Simulation summary

Calculations on C(Al)–La(Al) in sapphire (aluminum(III) oxide) (charge 0, spin 1/2, about C1 symmetry, nucleus: O with 3 Al at 1.79 to 1.84 Å, 2.45 Å from the atom with the most spin) with HSE06 yield a smallest-magnitude principal value of the ¹⁷O hyperfine tensor of -13.8 MHz, a principal component of A(¹⁷O) with the second-largest magnitude of -13.8 MHz, a ¹⁷O A-tensor eigenvalue of largest magnitude of -30.2 MHz and a core-polarisation term of the isotropic ¹⁷O HFCC of 3.86 MHz.